First-principles data

At the r2SCAN level, AlPt2Pd4La2 (space group C2/m, #12) shows a D(E) averaged from about 0.2 eV below to about 0.2 eV above EF of 0.345 states/eV per atom.

At the WC level, GaV4Ge (space group P4/mmm, #123) shows a D(E) averaged from about 0.2 eV below to about 0.2 eV above EF of 0.788 states/eV per atom.

At the PBEsol level, Al2Pt2CoCrTi2 (space group Pmmm, #47) (uniaxial ε_[100] = +1.5%, ε⊥ = 0) shows a D(E) averaged from about 0.2 eV below to about 0.2 eV above EF of 0.469 states/eV per atom, a spin polarisation near the Fermi level of 11.19 %, a highest spin magnetic moment among all atomic sites of 0.714 Bohr magnetons, a strain-induced change in total energy of 2.650 meV/atom and a σ_uniaxial (tensile > 0) of 4.587 GPa.

According to HSE06, TaRh2Co (space group Ama2) (on the lattice of WRh2Co) has a D(E) averaged from about 0.2 eV below to about 0.2 eV above EF of 0.486 states/eV per atom.

At the r2SCAN+D3(BJ)-ATM+SOC level, GaZr6P2 (space group P-62m, #189) shows a D(E) averaged from about 0.2 eV below to about 0.2 eV above EF of 0.302 states/eV per atom.

At the r2SCAN level, Cr4WTa5 (space group P4/mmm, #123) (under an applied pressure of 3 GPa) shows a D(E) averaged from about 0.2 eV below to about 0.2 eV above EF of 0.934 states/eV per atom.

At the r2SCAN+D3(BJ) level, rhombohedral Bi (space group R-3m, #166) ((10-10) biaxial strain, ε = -1%) shows a D(E) averaged from about 0.2 eV below to about 0.2 eV above EF of 0.071 states/eV per atom.

According to AM05, Rh3IrZr2 (space group R-3m, #166) has a D(E) averaged from about 0.2 eV below to about 0.2 eV above EF of 1.045 states/eV per atom.

At the MS-B86bl level, PtNb2Te6 (space group C2/m) shows a D(E) averaged from about 0.2 eV below to about 0.2 eV above EF of 0.510 states/eV per atom.

At the vdW-DF-cx level, Al4PtIr3 (space group R-3m, #166) shows a D(E) averaged from about 0.2 eV below to about 0.2 eV above EF of 0.715 states/eV per atom.

At the optB88-vdW level, SnAg4 (space group C2/m, #12) ((100) biaxial strain, ε = +1.2%) (remark: doubtful) shows a D(E) averaged from about 0.2 eV below to about 0.2 eV above EF of 0.263 states/eV per atom.

According to optB88-vdW, IrCuAl2 (space group Cmme) (at 3 GPa) has a D(E) averaged from about 0.2 eV below to about 0.2 eV above EF of 0.083 states/eV per atom.

According to r2SCAN+SOC, GaCoSc2 (space group P4/mmm, #123) has a D(E) averaged from about 0.2 eV below to about 0.2 eV above EF of 0.450 states/eV per atom, a highest spin magnetic moment among all atomic sites of 1.481 Bohr magnetons and a largest absolute orbital contribution to an atom's magnetic moment of 0.045 Bohr magnetons.

At the WC level, La2Cu2Au3 (space group C2/m) (at 2 GPa) shows a D(E) averaged from about 0.2 eV below to about 0.2 eV above EF of 0.595 states/eV per atom.

At the r2SCAN+SOC level, InPt2 (space group P6_3/mmc, #194) shows a D(E) averaged from about 0.2 eV below to about 0.2 eV above EF of 0.289 states/eV per atom.

According to WC, Ga4ZnAu3Sr2 (space group P-4m2, #115) has a D(E) averaged from about 0.2 eV below to about 0.2 eV above EF of 0.427 states/eV per atom.